Simulation summary

- interstitial B in a stack of orthorhombic Hf0.5Zr0.5O2 between TiN(111) electrodes with 5.6 more O per nm², d = 1.6 Å from the electrode's outermost plane, interface 1, 6.3×10¹³ cm^-2: DFT-r2SCAN (remark: one site in one model; the defect moves or rebonds away from this site) number of electrons the electrode gains from the defect, from Bader analysis -0.19, d(B–O), shortest bond of the B atom 1.49 angstrom, Bader charge on B -0.98 e
- O vacancy in amorphous Al₂O₃ stack with TiN(001) electrodes and 5.2 extra O per nm², distance to the outermost electrode plane 3.9 Å, interface 1, in am-Al₂O₃, coordination 3 Al, sheet density 8.6×10¹³ cm⁻²: DFT-r2SCAN (remark: one site in one model) number of electrons the electrode gains from the defect, from Bader analysis 0.86, shortest Al-Al distance across the vacancy 3.20 angstrom
- N substituting for O in a stack of amorphous HfO₂ sandwiched between TaN(001) electrodes, distance to the outermost electrode plane 8.2 Å, interface 1, in am-HfO₂, coordination 3 Hf, sheet density 8.0×10¹³ cm⁻²: DFT-HSE06 (remark: one site in one model) number of electrons the electrode gains from the defect, from Bader analysis -0.03, d(N–Hf), shortest bond of the N atom 1.96 angstrom, Bader charge on N -1.69 e
- F interstitial in a stack of amorphous Al₂O₃ between two TaN(001) electrodes with 4.8 more O per nm², d = 2.0 Å from the electrode's outermost plane, interface 1, 8.0×10¹³ cm^-2: LAK (remark: one site in one model) number of electrons the electrode gains from the defect, from Bader analysis -0.67, Bader charge on F -0.88 e